Calculated properties

Formula, System, Theory, Remark, Activation energy of the vacancy hop relative to that of Ru itself (difference in barriers minus vacancy binding) [eV]
Pd-for-Ru substitution in amorphous Ru72B28, avg. over sites, r2SCAN, this method missed its lab check; a learned potential made the glass; some hops differ from the host atom's; sites were chosen for an easy hop of the host's atom, -0.68